DFT results

compound	case	functional	remark	result
(110)-oriented W with a (2×1) superstructure of O in threefold hollows (one O per two surface W atoms)	reaction Ru(EtCp)2 → C14H17Ru* + H* (by C-H scission, on the surface's metal atoms; Ru(EtCp)2 = bis(ethylcyclopentadienyl)ruthenium) at a full inhibitor layer of (dimethylamino)trimethylsilane (bound by SiMe3(NMe2) → SiC3H9* + C2H6N*; 1.2 per nm²), 1.70 nm² supercell	rev-vdW-DF2//r2SCAN+rVV10	not checked against measurements	ETS − E(separated reactants) 0.61 eV; barrier height measured from the adsorbed state 1.55 eV; ETS(inhibited) − ETS(uninhibited), each at its best site 0.87 eV; ΔE_rxn (separated reactants → adsorbed products) -0.07 eV
amorphous HfO₂ with 6.7 OH/nm²	(cyclopentadienyl)tris(dimethylamido)zirconium adsorbed on a full inhibitor layer of (dimethylamino)trimethylsilane (bound by SiMe3(NMe2) + H* → SiC3H9* + C2H7N; 2.5 per nm²), supercell area 1.19 nm², p_gas = 10 Pa	transition-state theory on r2SCAN+rVV10	not checked against measurements; one patch of a glass that a learned potential made; with estimated vibrations	log10 θeq of the intact molecule at 250 °C, neglecting reactions -8.4
bare Ru(0001)	reaction [C4H9S]* + Ru(acac)3 → acac* + [C4H9S]Ru(acac)2 (Ru(acac)3 = tris(acetylacetonato)ruthenium) at a full inhibitor layer of butanethiol (bound by BuSH → C4H9S* + ½ H2; 5.7 per nm²), less one molecule per cell,, 1.57 nm² cell	optB88-vdW//r2SCAN+rVV10	not checked against measurements; a structure isn't fully relaxed; a surface atom is drawn up, over an unknown barrier; from a constrained structure, not a true saddle	ETS − E(separated reactants) 5.03 eV; barrier height measured from the adsorbed state 6.36 eV
amorphous SiO2 with 4.1 OH per nm²	reaction O-H* + Mo(MeCp)(CO)2(NO) → O-Mo(CO)2(NO)* + MeCpH (Mo(MeCp)(CO)2(NO) = dicarbonyl(methylcyclopentadienyl)(nitrosyl)molybdenum) at a full inhibitor layer of bis(dimethylamino)dimethylsilane (bound by SiMe2(NMe2)2 + H* → SiC4H12N* + C2H7N; 2.1 per nm²), less one molecule per cell,, 1.45 nm² cell	rev-vdW-DF2//r2SCAN+rVV10	not checked against measurements; one patch of a glass that a learned potential made; the reference layer relaxed to a lower form; the slab has a lower form	ΔE_rxn (separated reactants → adsorbed products) 0.22 eV; energy of the separated products relative to the separated reactants 1.34 eV
TiN(111) capped by 1 ML O in the next-layer N positions, with one in three O bearing H	reaction O-H* + HfCl4 → O-HfCl3* + HCl at a full inhibitor layer of 3-hexyne (bound by hexyne + H* → C6H11*; 3.1 per nm²), 1.62 nm² supercell	rev-vdW-DF2//r2SCAN+rVV10	not checked against measurements; from a constrained structure, not a true saddle; the true top may be higher	ETS − E(separated reactants) 1.40 eV; barrier height measured from the adsorbed state 1.78 eV; ETS(inhibited) − ETS(uninhibited), each at its best site 2.29 eV
bare (111) face of copper	reaction Ru(dmpd)2 → C14H21Ru* + H* (by C-H scission; Ru(dmpd)2 = bis(2,4-dimethylpentadienyl)ruthenium) at a full inhibitor layer of butanethiol (bound by BuSH → C4H9S* + ½ H2; 6.1 per nm²), supercell area 1.48 nm², p_gas = 10 Pa	transition-state theory on optB88-vdW//r2SCAN+rVV10	not checked against measurements; a surface atom is drawn up, over an unknown barrier; from a constrained structure, not a true saddle; the final products' energy is unknown; with estimated vibrations	log10(r_net / s⁻¹) per site at 150 °C, competing reactions neglected -50.1; log10(r_net / s⁻¹) per site at 250 °C, competing reactions neglected -40.7; log10(r_net / s⁻¹) per site at 350 °C, competing reactions neglected -34.2
amorphous Al₂O₃ with 7.2 OH/nm²	reaction O-[C5H10F3Si]* + MoCl5 → O-MoCl4* + [C5H10F3Si]Cl at a full inhibitor layer of (dimethylamino)dimethyl(3,3,3-trifluoropropyl)silane (bound by SiMe2(C2H4CF3)(NMe2) + H* → SiC5H10F3* + C2H7N; 1.8 per nm²), supercell area 1.11 nm², p_gas = 10 Pa	transition-state theory on rev-vdW-DF2//r2SCAN+rVV10	not checked against measurements; a higher saddle may lie on the way; an unconfirmed saddle; one patch of a glass that a learned potential made; other bonds change too; the slab has a lower form; with estimated vibrations	common logarithm of the forward reaction rate coefficient (per second, from the adsorbed state) at 400 °C 4.9